Compound; Symmetry; Theory; Direction-averaged hole mass m_h (harmonic mean) [m0]
Y2Se2HI; Pmm2; r²SCAN; 1.264